[HSE06] Al2Sr3As3P in C2 (remark: doubtful: it includes the strain energy of another functional's geometry): energy of mixing ΔE_mix (reference states: Sr3Al2P4 and Sr3Al2As4, both in space group C2/c) = -6.762 meV atom⁻¹